SiH adsorbed on the Ru (0001) facet was studied in optB88-vdW//rev-vdW-DF2 (remark: the same calculation in rev-vdW-DF2 missed its lab check), where its reaction energy of formation from gaseous SiH4 and gaseous H2 equals -1.51 eV.
Boron replacing aluminum in magnesium aluminium oxide spinel was studied in DD-RSH-CAM (remark: this charge state isn't settled), where its dNN(B–O) at q = 0 equals 1.37 Å, its B dopant offset from the lattice site at q = 0 equals 0.94 Å, its dNN(B–O) at q = -2 equals 1.36 Å and its B dopant offset from the lattice site at q = -2 equals 1.30 Å.
The removal of one surface atom as H2O(g) on α-cristobalite SiO2(101) with 4.9 Q3 silanols per nm² before adsorption, after taking up 2.5 HCl per nm² (surface unit cell of 1.63 nm²) was studied in HSE06//r2SCAN+rVV10 (remark: not checked against measurements; an upper bound), where its energy cost of removal at the easiest site found, with any ligands abstracted from the surface equals 0.71 eV.
The reaction Si-H* + PCl3 → Si-PCl2* + HCl on Si(110) surface with each topmost Si atom capped by one hydrogen atom (1.25 nm² periodic slab, gas held at 10 Pa) was studied in transition-state theory on rev-vdW-DF2//r2SCAN+rVV10 (remark: this method missed its lab check on sticking probabilities; with estimated vibrations), where its base-10 logarithm of the per-site net rate in s⁻¹ at 150 °C, assuming no competing reactions equals -17.4, its base-10 logarithm of the per-site net rate in s⁻¹ at 250 °C, assuming no competing reactions equals -13.9, its base-10 logarithm of the per-site net rate in s⁻¹ at 350 °C, assuming no competing reactions equals -11.5 and its base-10 logarithm of the per-site net rate in s⁻¹ at 450 °C, assuming no competing reactions equals -9.8.
Within r2SCAN+rVV10, AsH3 adsorbed on θ-TaN(0001), with a full layer of NH in the places of the next N (coverage 1.12 per nm², intact) (remark: an idealized termination) is found to have a q_ads (Bader, net) of 0.00 e and a Δφ upon adsorption of 0.03 eV.
Within DFT-r2SCAN, a Ga atom (bonded to 4 O; 3.96 Å from the defect) at an O vacancy (charge +2; the missing O was bonded to 2 In, 1 Ga and 1 Zn; nearest metals Ga at 2.1 Å, In at 2.4 Å, In at 2.5 Å, Zn at 2.7 Å and In at 3.0 Å) in amorphous indium gallium zinc oxide with an atomic ratio of In:Ga:Zn = 4:2:3 (remark: such values missed their lab check; a learned potential made the glass) is found to have a quadrupole interaction constant C_Q of the ⁷¹Ga nucleus of 15.4 MHz and an electric-field-gradient (EFG) asymmetry η of 0.89.
Within RPBE//rev-vdW-DF2, the reaction SiCl2F2* → SiCl2F* + F* on Si-terminated IrSi(011) (axes b < a < c) (remark: further bonds break past the saddle; the reactant is unbound in this method, so this means little) is found to have an activation barrier relative to the adsorbed reactant of 1.06 eV.
Within PBEsol on r2SCAN+rVV10 geometries, an m-ZrO2 (-101) slab in vacuum (P21/c, 8 cation layers) (with 1 adsorbed HF per face in a 35 Å² surface unit cell) (remark: not checked against measurements; sensitive to the arrangement of H) is found to have a magnitude of the vacuum-level offset between the two faces of 0.00 eV.
the reaction Ti(cyclo[CCHCHCHCH])(N(CH3)2)3* → Ti(N(CH3)2)3* + cyclo[CCHCHCHCH]* on Si-terminated TiSi(210) (axes b < c < a) was studied in rev-vdW-DF2 (remark: this method puts whole depositions too far uphill), where its ΔE_rxn (species adsorbed separately) equals -0.54 eV.
Within r2SCAN-D4//ωB97X-D3(BJ), the gas-phase dissociative ionization e⁻ + GaCpMe → GaCp⁺ + CH3 + 2 e⁻ (remark: not checked against measurements) is found to have a reaction threshold energy from thermochemistry at 0 K of 8.49 eV.
Within PBE0-D3(BJ)//ωB97X-D3(BJ), the gas-phase dissociation InF(OH) → In(OH) + F (remark: not checked against measurements) is found to have a BDE(0 K) of 2.83 eV.
gaseous ScCp (name: (cyclopentadienyl)scandium) was studied in ωB97X-D3(BJ), where its zero-point vibrational energy (ZPVE) equals 2.271 eV.
Within r2SCAN ΔSCF on r2SCAN+rVV10 geometries, an O atom (bonded to C and Si, and to Hf of the surface; one of 2 alike) of intact adsorbed Si(OEt)4 on hydroxylated monoclinic HfO2(-111), with 2.3 terminal OH and 2.3 bridging OH per nm² (coverage 0.76 per nm²) (remark: not checked against measurements) is found to have an O 1s CLS (ref. O bonded to C and Si in Si(OEt)4 gas) of -0.81 eV, an initial-state part of the O 1s shift (relative to O bonded to C and Si in gaseous Si(OEt)4) of 0.71 eV and a final-state (screening) part of the O 1s shift (relative to O bonded to C and Si in gaseous Si(OEt)4) of -1.52 eV.
A carbon self-interstitial paired with aluminum replacing silicon in 4H-carborundum (P6_3mc) (4H polytype, charge -1, Cs symmetry, local vibrational mode: the 2nd highest of 2, in a phonon gap) was studied in PBEsol at r2SCAN's lattice (remark: its lab check passed, but had no case like this), where its harmonic vibrational wavenumber equals 646 cm-1.
An O atom (bonded to 3 In and 1 Ga; 3.89 Å from the defect) at an O vacancy holding one H (charge +1; as H on metal; the missing O was bonded to 1 In and 3 Ga; nearest metals Ga at 1.8 Å, In at 2.0 Å, Ga at 2.5 Å, Ga at 2.7 Å and Ga at 3.0 Å) in a-In-Ga-O (cation ratio In:Ga = 1:1) was studied in LAK on r2SCAN geometries (remark: such values missed their lab check; a learned potential made the glass), where its oxygen-17 quadrupolar coupling C_Q equals 2.92 MHz.
Within DFT-HSE06, Cl on N's site in wurtzite AlN (P63mc) (charge -1, spin 1/2, about Cs symmetry, nucleus: Cl with 4 Al at 2.10 to 2.36 Å, part of the defect, 2.31 Å from the atom with the most spin) (remark: the isotropic part lacks core polarization; in a test radical the isotropic part was over 25% off the all-electron value) is found to have a Fermi contact term for ³⁵Cl of -0.54 MHz and an axial part b of the chlorine-35 hyperfine interaction (where A∥ = a + 2b) of 6.56 MHz.
Within r2SCAN-D4//ωB97X-D3(BJ), the gas-phase dissociation Ta(NtBu)(NEtMe)2 → Ta(NEtMe)2 + NtBu (remark: not checked against measurements) is found to have a BDE(0 K) of 5.85 eV.
Within detailed balance with unit sticking on RPBE//rev-vdW-DF2, AlH3(N(CH3)3) adsorbed on the Cu (111) facet (remark: the same calculation in rev-vdW-DF2 missed its lab check on binding energies) is found to have a log10 of the desorption rate constant in s⁻¹ at 200 °C of 11.8, a log10 of the desorption rate constant in s⁻¹ at 300 °C of 12.6 and a log10 of the desorption rate constant in s⁻¹ at 400 °C of 13.2.
Within scalar-relativistic r2SCAN, the He–Sn pair (neutral atoms, isolated) (lowest electronic state identified) is found to have an energy of the highest occupied orbital at an internuclear distance of 0.8 Å of -5.48 eV, an energy of the highest occupied orbital at an internuclear distance of 0.9 Å of -5.22 eV, an energy of the highest occupied orbital at an internuclear distance of 1 Å of -5.04 eV, an energy of the highest occupied orbital at an internuclear distance of 1.1 Å of -4.90 eV, an energy of the highest occupied orbital at an internuclear distance of 1.2 Å of -4.78 eV and an energy of the highest occupied orbital at an internuclear distance of 1.3 Å of -4.68 eV.
Within RPBE ΔSCF on r2SCAN+rVV10 geometries, a surface Ti atom (bonded to H and 8 Si, and to Ge of the adsorbate; level with the adsorbate-free surface's top heavy atom) beside reacted GeH4 (split into GeH3 (on Si and Ti) and H (on Si and Ti)) on clean C54-TiSi2(001) (coverage 0.64 × 10¹⁴ cm⁻²) (remark: its lab check passed, but had no case like this; the thin slab distorts; the surface is metastable, as it has a lower form; other products may be lower) is found to have a Ti 2p3/2 BE shift from the substrate signal of 0.34 eV.
Within r2SCAN + Boltzmann transport with a constant mean free path, 6R-calcium disilicide (R-3m) (after r2SCAN structural relaxation) (remark: this method missed its lab check; the bands' parts of the mean Hall coefficient nearly cancel, so unequal scattering could change even its sign; so anisotropic that a polycrystal's value can lie far from the mean) is found to have an ordinary RH at 295 K (H ∥ a, low-field limit, negative if electron-like) of 10.3 ×10⁻¹⁰ m³/C, a RH (ordinary, B → 0, B ∥ c, T = 295 K, negative if electron-like) of -18.9 ×10⁻¹⁰ m³/C and an ordinary RH at 295 K (low-field limit, directional average, negative if electron-like) of 0.577 ×10⁻¹⁰ m³/C.
diffusion of the interstitial O along the Σ3 (112)[1-10] symmetric tilt grain boundary in CsCl-type IrAl was studied in DFT-r2SCAN (remark: not checked against measurements), where its segregation energy of the defect from the IrAl lattice interior (negative = trapped at the boundary) equals -2.06 eV.
SiI4 adsorbed on bare RuAl(110) (coverage 1.00 per nm², reacted: split into SiI (on Ru) and 3 × I (on Ru), 3 I-Si bonds opened) was studied in rev-vdW-DF2 (remark: the same calculation in r2SCAN+rVV10 missed its lab check; other products may be lower), where its energy of reactive adsorption from the gas phase, negative for exothermic adsorption equals -6.49 eV.
Within DFT-PBEsol, Sn5 cluster on Mo(110) (most stable configuration found, no reaction with the surface) (remark: the same calculation in r2SCAN+rVV10 missed its lab check; the program warned about an electronic state) is found to have an E_bind per atom, free-atom reference (positive = stable) of 4.84 eV.
Within DFT (LDA), polar orthorhombic (Pca21) Hf0.5Zr0.5O2 with Y on 6.25% of the cation sites and compensating vacancies on 1.56% of the O sites ((001) film at +1% biaxial strain, one quasi-random Hf15Zr15Y2O63 cell, single domain, axis 1 the long one and 3 along the polarization as counted from fluorite) (remark: not checked against measurements) is found to have a stiffness coefficient C11 of 359 GPa, a stiffness coefficient C22 of 381 GPa, a stiffness coefficient C33 of 362 GPa, a stiffness coefficient C23 of 125 GPa, a stiffness coefficient C13 of 118 GPa and a stiffness coefficient C12 of 140 GPa.
Within r2SCAN+rVV10, a single W adatom on the Rh(111) surface (remark: this method missed its lab check on barriers; the slab's magnetism may be an artefact) is found to have a hopping barrier along the easiest diffusion direction of 0.463 eV.
Mg on Si's site next to a vacancy of N in beta-Si3N4 (P63/m) (on the N site with 3 Si neighbours at a mean 1.74 Å, net spin 1 μB at charge -2 and 0 μB at charge -3) was studied in HSE06 + one-dimensional multiphonon theory (remark: the pair isn't bound at some charges; other routes probably dominate; the repulsion is overstated; such values missed their lab check badly, and real capture can be far faster), where its direct nonradiative multiphonon electron capture cross section at room temperature, initial charge state -2 equals 2.5e-22 cm², its direct nonradiative multiphonon electron capture cross section at T = 150 K, initial charge state -2 equals 7.9e-24 cm², its direct nonradiative multiphonon electron capture cross section at T = 450 K, initial charge state -2 equals 1.2e-21 cm², its direct multiphonon electron capture coefficient at room temperature for the defect in charge state -2 equals 3.4e-15 cm³/s and its local Arrhenius activation energy of the electron-capture cross-section σn at about 300 K, trap charge -2 before capture equals 0.11 eV.
Within r2SCAN with half a core hole, an O atom (neighbours Ga at 1.88 Å (which has 4 O), Ga at 1.89 Å (3 O), Ga at 1.92 Å (4 O); 3.01 Å from the defect) at an O vacancy (charge 0; the missing O was bonded to 1 In and 2 Ga; nearest metals Ga at 1.7 Å, In at 1.9 Å, Ga at 2.4 Å, In at 3.3 Å and Ga at 3.4 Å) in a-InGaZnO4 (cooling rate 3 K/ps) (remark: such values missed their lab check; a learned potential made the glass) is found to have an E_onset(with defect) − E_onset(without defect) for the same atom's O K-edge absorption of 0.13 eV and an O K-edge XAS centroid shift vs. the same atom in the defect-free structure of 0.33 eV.
Within DFT-r2SCAN, the Al vacancy on Al/Y-terminated D019 Al3Y(10-10) (most stable bulk-truncated termination) (remark: this method missed its lab check on pure metals' adatoms) is found to have a migration energy barrier in the [001] direction of 0.92 eV and a Q∥ (E_f + Em) for diffusion parallel to [001], stoichiometric crystal at 300 °C of 2.17 eV.
Within transition-state theory on HSE06-D3(BJ)//r2SCAN+rVV10, butylphosphonic acid adsorbed on Cu2O(100) with 5.6 bridging OH per nm² (a model of copper's native oxide) (1.43 nm² cell, gas at 10 Pa) (remark: not checked against measurements) is found to have a base-10 logarithm of the equilibrium fractional coverage of the intact adsorbate at 250 °C, without reactions of -0.8.
Within TASK, an O vacancy with added H near the interface of amorphous HfO2 on amorphous InGaZnO4 (1.0 Å into the amorphous InGaZnO4 from interface 1) (remark: one site in one model; one charge is only metastable; the passivant doesn't stay bonded at the defect; includes a wider rearrangement of the stack; the same calculation in HSE06 missed its lab check) is found to have a thermodynamic transition level ε(+3/+2) relative to the valence band maximum of amorphous InGaZnO4 of 3.55 eV.
Within ωB97M-V//ωB97X-D3(BJ), AlFCl2⁺ → AlFCl⁺ + Cl (gas phase) (remark: not checked against measurements) is found to have a dissociation energy at 0 K of 1.49 eV.